HSE06 gives electrons in PrNbO4 (space group C2/c) a maximum power factor divided by relaxation time at 300 K of 15 ×10¹⁰ W/(m K² s), a maximum power factor divided by relaxation time at 600 K of 35 ×10¹⁰ W/(m K² s) and a maximum power factor divided by relaxation time at 900 K of 46 ×10¹⁰ W/(m K² s).
HSE06 + SOC predicts that conduction-band electrons in Na$_3$BeAlSi$_2$O$_8$ (space group P2$_1$2$_1$2) has a maximum power factor divided by relaxation time at 300 K of 2.9 ×10¹⁰ W/(m K² s), a maximum power factor divided by relaxation time at 600 K of 8.2 ×10¹⁰ W/(m K² s) and a maximum power factor divided by relaxation time at 900 K of 15 ×10¹⁰ W/(m K² s).
r²SCAN + SOC predicts that holes in HgZn3S4 (space group Pmn21) has a maximum power factor divided by relaxation time at 300 K of 9.5 ×10¹⁰ W/(m K² s), a maximum power factor divided by relaxation time at 600 K of 30 ×10¹⁰ W/(m K² s) and a maximum power factor divided by relaxation time at 900 K of 51 ×10¹⁰ W/(m K² s).
HSE06 + SOC gives p-type transport in AgGaSeS (space group Cc) a peak thermoelectric power factor per relaxation time at 300 K for a thermopower magnitude of 100 μV/K or more of 7.4 ×10¹⁰ W/(m K² s).
r²SCAN + SOC gives holes in BiGaCl4 (space group C2/c) a maximum power factor divided by relaxation time at 300 K of 6.6 ×10¹⁰ W/(m K² s), a maximum power factor divided by relaxation time at 600 K of 7.1 ×10¹⁰ W/(m K² s) and a maximum power factor divided by relaxation time at 900 K of 5.7 ×10¹⁰ W/(m K² s).
HSE06 gives p-type transport in double perovskite Cs$_2$NaSmCl$_6$ a maximum power factor divided by relaxation time at 300 K of 28 ×10¹⁰ W/(m K² s), a maximum power factor divided by relaxation time at 600 K of 43 ×10¹⁰ W/(m K² s) and a maximum power factor divided by relaxation time at 900 K of 51 ×10¹⁰ W/(m K² s).
HSE06 + SOC predicts that p-type transport in elpasolite Rb$_2$KGaF$_6$ (remark: The holes are so heavy that they may hop rather than move in bands, which the calculation assumes) has a maximum power factor divided by relaxation time at 300 K of 16 ×10¹⁰ W/(m K² s), a maximum power factor divided by relaxation time at 600 K of 16 ×10¹⁰ W/(m K² s) and a maximum power factor divided by relaxation time at 900 K of 15 ×10¹⁰ W/(m K² s).
r²SCAN + SOC gives conduction-band electrons in CaMgS$_2$ (space group R$\bar{3}$m) a maximum power factor divided by relaxation time at 300 K of 11 ×10¹⁰ W/(m K² s), a maximum power factor divided by relaxation time at 600 K of 30 ×10¹⁰ W/(m K² s) and a maximum power factor divided by relaxation time at 900 K of 53 ×10¹⁰ W/(m K² s).